Computed values

[r2SCAN+rVV10] As2O3 (arsenic(III) oxide) in P21, (10-5) face: specific surface energy = 0.4 J/m2